First-principles data

Compound & Space group & Case & Theory & Slab thickness between the outermost non-H nuclei [angstrom] & Shortest distance between non-H atoms [angstrom] \\
\hline
SiGe & P3m1 & (11-20) surface, 7.9 Å film, hydrogen-capped & DFT-PBE & 6.033 & 2.355 \\